Simulation summary

crystal  symmetry  case  functional  remark  result
ordered MgSe0.5Te0.5  I-42d  +2.4% (001) biaxial strain, out-of-plane dimension fixed  HSE06  -  theoretical band gap 3.0 eV
BaRh6Si4  P-6m2  -  vdW-DF-cx  -  formation energy -0.8 eV/atom
TiCo3Al2  P4/mmm  -  PET-OMat-S (machine-learned potential)  -  volume 12 Å³/atom
LiCuIn2Te2Se2  Fmm2  -  LDA  doubtful: the gap is so narrow that the bands may be crossed or inverted  theoretical band gap 0.1 eV
ordered Sn0.25Ge0.75S0.25Se0.75  R3m  -  MS0  -  formation energy -0.2 eV/atom
Ba2CuZn  R3m  at 3 GPa  MS-PBEl  -  theoretical band gap 0.0 eV
ordered Cd0.625Hg0.125Zn0.25S  P3m1  -  HSE06  -  theoretical smallest direct gap 1.728 eV
gamma-TeO2  P212121  uniaxial strain ε = -2.4% along [100]  AM05  -  energy relative to the unstrained cell 1.732 meV/atom; uniaxial stress, positive in tension -1.145 GPa
ScZrGe  P4/nmm  -  PBEsol  -  formation energy -0.7 eV/atom
TiCr2  Fd-3m  -  LDA  -  density of states within about 0.4 eV of the Fermi level 0.655 states/eV per atom
Mg2ZrAu4Ge  P4/mmm  -  PBEsol  -  formation energy -0.4 eV/atom
Ba2CuO2F2  I4/mmm  +5.4% shear strain between [110] and [001]  TM  -  density of states within about 0.2 eV of the Fermi level 0.107 states/eV per atom